DFT results

- amorphous-phase HfAl₂O₅, one Ne atom, lowest-energy site in one cell, centered 2.25 Å from the nearest atom of the pristine glass, shortest contact Ne–O 2.41 Å: r²SCAN+rVV10 (remark: not checked against measurements; a learned potential made the glass) dissolution energy (referenced to the free gas, negative if favorable) 0.51 eV, zero-point vibrational energy (ZPVE) correction to the solution energy 0.04 eV
- WSi₂ in #139, Re interstitial (Reᵢ): RPBE on r²SCAN geometries (remark: not checked against measurements; may not be converged with the cell's size) E_sol(Re) vs. bulk Re 7.65 eV
- CoSi in #198, bound S–vacancy pair, with the vacancy on the Co site,, 3 Co and 5 Si around the S atom, energy to form the vacancy counted, S₂ gas as the S source, removed Co placed in a pure Co reservoir: PBEsol on rescaled r²SCAN geometries (remark: not checked against measurements) solution energy E_sol excluding zero-point energy 3.93 eV, zero-point-corrected dissolution energy (zero-point term from r²SCAN) 3.96 eV
- TiSi₂ in #70, Os-for-Ti substitution (OsTi): DFT (r2SCAN) (remark: not checked against measurements) solution energy of Os relative to bulk Os and bulk Ti 0.75 eV
- interstitial Ge in amorphous AlN, charge q = +4, E_F − E_VBM = E_g/2, mean of the per-cell minimum-energy sites: HSE06 on r²SCAN geometries (remark: not checked against measurements; a learned potential made the glass) solution energy relative to a free germanium atom 0.35 eV
- TiB₂ in #191, bound C–vacancy pair, with the vacancy on the Ti site,, C with 3 B neighbours, host B displaced off lattice sites, vacancy formation included, C from CH₄ releasing H₂, removed Ti referenced to the pure element: r²SCAN+rVV10 on rescaled r²SCAN geometries (remark: not checked against measurements) solution energy E_sol excluding zero-point energy 9.15 eV, zero-point-corrected dissolution energy (zero-point term from r²SCAN) 8.60 eV
- extra Y atom in PSG with P:Si = 1:8, for q = 0, averaged over cells with only the lowest-energy site of each counted: HSE06 on r²SCAN geometries (remark: not checked against measurements; the glass is a bond-switching model) solution energy relative to a free yttrium atom -5.80 eV
- interstitial Hf in amorphous InGaZnO₄, charge q = +4, E_F − E_VBM = E_g/2, mean of the per-cell minimum-energy sites: DD-PBE0 on r²SCAN geometries (remark: not checked against measurements; a learned potential made the glass) solution energy relative to a free hafnium atom -15.80 eV
- NbSi₂ in #180, K-for-Nb substitution (KNb): DFT (r2SCAN) (remark: not checked against measurements) solution energy of K relative to bulk K and bulk Nb 7.41 eV
- TaN in #189, Ag interstitial (Agᵢ): DFT (r2SCAN) (remark: not checked against measurements; may not be converged with the cell's size; it pushes an atom of N off its site) E_sol(Ag) vs. bulk Ag 10.40 eV
- V₂N in #162, Mo-for-vanadium substitution (Mo_{V}), element-rich limits at μ_i = μ_i(pure element) or where a vacancy formation energy reaches zero, other compounds neglected: PBEsol on r²SCAN geometries (remark: not checked against measurements) defect formation energy of dissolved Mo, V-rich chemical potentials, bulk Mo reference 1.10 eV, defect formation energy of dissolved Mo, N-rich chemical potentials, bulk Mo reference -0.58 eV
- amorphous-phase LaAlO₃, one H2O molecule, lowest-energy site in one cell, centered 2.28 Å from the nearest atom of the pristine glass, shortest contact H–O 1.51 Å: r²SCAN on r²SCAN+rVV10 geometries (remark: not checked against measurements; a learned potential made the glass; for the intact gas, which may also react with the glass; a structure isn't fully relaxed) dissolution energy (referenced to the free gas, negative if favorable) -0.96 eV
- PtAl₂ in #225, bound Br–vacancy pair, with the vacancy on the Pt site,, Br coordinated by 8 Al, vacancy formation energy included, Br referenced to Br₂ gas and removed Pt to elemental Pt: DFT (r2SCAN) (remark: not checked against measurements) solution energy E_sol excluding zero-point energy 2.54 eV, zero-point-corrected energy of solution ΔE_sol 2.55 eV
- amorphous-phase Ta₃N₅, one He atom, lowest-energy site in one cell, centered 2.39 Å from the nearest atom of the pristine glass, shortest contact He–N 2.46 Å: PBE0-D3(BJ) on r²SCAN+rVV10 geometries (remark: not checked against measurements; a learned potential made the glass; bonds of the glass change; counted from a lower form of the glass) dissolution energy (referenced to the free gas, negative if favorable) 0.28 eV
- Ni₃Si in #221, Hf-for-Ni substitution (HfNi), element-rich limits at μ_i = μ_i(pure element) or where a vacancy formation energy reaches zero, other compounds neglected: PBEsol on r²SCAN geometries (remark: not checked against measurements) defect formation energy of dissolved Hf, Ni-rich chemical potentials, bulk Hf reference 0.81 eV, defect formation energy of dissolved Hf, Si-rich chemical potentials, bulk Hf reference 0.10 eV
- TaC in Fm-3m, Ga on Ta's site, rich limits set by the pure elements or spontaneous vacancies, ignoring other compounds: optB86b-vdW on r²SCAN geometries (remark: not checked against measurements) defect formation energy of dissolved Ga, Ta-rich chemical potentials, bulk Ga reference 3.08 eV, defect formation energy of dissolved Ga, C-rich chemical potentials, bulk Ga reference 2.49 eV
- TiTaN2 in I41/amd, interstitial O, most stable site, O next to 2 Ti and 2 Ta and 4 N, O taken from H2O with release of H2: PBEsol on rescaled r²SCAN geometries (remark: not checked against measurements; the real crystal is probably full of vacancies, unlike this ideal one) solution energy E_sol excluding zero-point energy 4.03 eV, zero-point-corrected dissolution energy (zero-point term from r²SCAN) 3.85 eV
- MoP in P-6m2, Ag on P's site: RPBE on r²SCAN geometries (remark: not checked against measurements) solution energy of Ag relative to bulk Ag and bulk P 3.87 eV
- Ti₅Si₃ in #193, Fe-for-Si substitution (FeSi), element-rich limits at μ_i = μ_i(pure element) or where a vacancy formation energy reaches zero, other compounds neglected: PBEsol on r²SCAN geometries (remark: not checked against measurements) defect formation energy of dissolved Fe, Ti-rich chemical potentials, bulk Fe reference 0.13 eV, defect formation energy of dissolved Fe, Si-rich chemical potentials, bulk Fe reference 2.37 eV
- ZrN in Fm-3m, Y on Zr's site: DFT (r2SCAN) (remark: not checked against measurements) solution energy of Y relative to bulk Y and bulk Zr 0.03 eV
- Ti₂AlC in #194, He interstitial (Heᵢ), He(g) → He at the minimum-energy site, neighbors: 2 Ti, 3 Al: PBEsol on rescaled r²SCAN geometries (remark: not checked against measurements) solution energy E_sol excluding zero-point energy 2.39 eV, zero-point-corrected dissolution energy (zero-point term from r²SCAN) 2.46 eV
- extra Sc atom in OSG (SiCOH) with a methyl group on every Si, charge q = +1, E_F − E_VBM = E_g/2, mean of the per-cell minimum-energy sites: r²SCAN+rVV10 on r²SCAN geometries (remark: not checked against measurements; the glass is a bond-switching model) solution energy with bulk scandium as the reference state -0.42 eV, solution energy relative to a free scandium atom -4.62 eV
- amorphous Y2Si2O7, one Ne atom, at one cell's lowest site, centred 2.56 Å from the nearest atom of the undisturbed glass, closest contact Ne to O 2.64 Å: PBE0-D3(BJ) on r²SCAN+rVV10 geometries (remark: not checked against measurements; a learned potential made the glass) dissolution energy (referenced to the free gas, negative if favorable) 0.11 eV
- ZrC in #225, Ag-for-Zr substitution (AgZr), element-rich limits at μ_i = μ_i(pure element) or where a vacancy formation energy reaches zero, other compounds neglected: PBEsol on r²SCAN geometries (remark: not checked against measurements) defect formation energy of dissolved Ag, Zr-rich chemical potentials, bulk Ag reference 6.40 eV, defect formation energy of dissolved Ag, C-rich chemical potentials, bulk Ag reference 5.43 eV
- interstitial Bi in amorphous W₃₉Si₂₃N₃₈, largest-void insertion with ionic relaxation, mean of the per-site values: DFT (r2SCAN) (remark: not checked against measurements; a learned potential made the glass; an estimate, as the glass settled further at some sites; the glass settled further at some sites) solution energy with bulk bismuth as the reference state 2.29 eV
- amorphous-phase MgSiO₃, one He atom, lowest-energy site in one cell, centered 2.64 Å from the nearest atom of the pristine glass, shortest contact He–O 2.67 Å: PBE0-D3(BJ) on r²SCAN+rVV10 geometries (remark: not checked against measurements; a learned potential made the glass) dissolution energy (referenced to the free gas, negative if favorable) 0.02 eV
- Ru₂Al₃ in #139, Ta-for-Ru substitution (TaRu): RPBE on r²SCAN geometries (remark: not checked against measurements) solution energy of Ta relative to bulk Ta and bulk Ru 1.70 eV
- interstitial Co in amorphous Al₃O₃N, for q = 0, averaged over cells with only the lowest-energy site of each counted: DD-PBE0 on r²SCAN geometries (remark: not checked against measurements; a learned potential made the glass) solution energy relative to a free cobalt atom -0.75 eV
- an extra Ir atom in amorphous Ga2O3, charge +1, Fermi level at mid-gap, mean over cells' lowest sites: HSE06 on r²SCAN geometries (remark: not checked against measurements; a learned potential made the glass) solution energy relative to a free iridium atom -5.14 eV
- Ni₂Al₃ in #164, bound I–vacancy pair, with the vacancy on the Al site,, lowest-energy Al site, I coordinated by 5 Ni and 6 Al, vacancy formation energy included, I referenced to I2 gas and Al to the pure element: DFT (r2SCAN) (remark: not checked against measurements) solution energy E_sol excluding zero-point energy 3.44 eV, zero-point-corrected energy of solution ΔE_sol 3.46 eV
- TiC in #225, Cr-for-Ti substitution (CrTi): DFT (r2SCAN) (remark: not checked against measurements) solution energy of Cr relative to bulk Cr and bulk Ti 2.46 eV
- AuAl2 in Fm-3m, Ta on Au's site: RPBE on r²SCAN geometries (remark: not checked against measurements) solution energy of Ta relative to bulk Ta and bulk Au 3.87 eV